PuSe2 [P4/nmm] | r2SCAN meta-GGA | density of states at the Fermi energy: 0.62 per eV per atom